DFT results

1. amorphous Ta2O5 bearing 4.7 OH groups per square nanometer, N atom (in C8H24N4Ta; bonded to 2 C and Ta; accepting an H bond from O; one of 4 alike) of the adsorbed product of the step O-H* + Ta(NMe2)5 → O-Ta(NMe2)4* + HNMe2, adsorption density 0.79 nm⁻²: HSE06 ΔSCF on r²SCAN+rVV10 geometries (remark: not checked against measurements; one small patch, and a learned potential made the glass; the surface is metastable, as it has a lower form; the product may have lower forms) shift of the N 1s binding energy relative to N bonded to 2 C and Ta in gaseous Ta(NMe2)5, mean over 5 alike atoms -0.59 eV